Simulation summary

| Crystal | Symmetry | Case | Method | Result |
|---|---|---|---|---|
| NbO | Pm-3m | - | LDA | D(E) averaged from about 0.2 eV below to about 0.2 eV above E$_F$ 0.373 states/eV per atom |
| TiCoAl | I4mm | -1.5% axial strain along [001] at fixed cross-section | MS1 | D(E) averaged from about 0.2 eV below to about 0.2 eV above E$_F$ 0.941 states/eV per atom; Fermi-surface average of v$_F$ 2.109 10⁵ m/s; elastic strain energy 1.911 meV/atom; uniaxial stress σ (positive in tension) -2.858 GPa |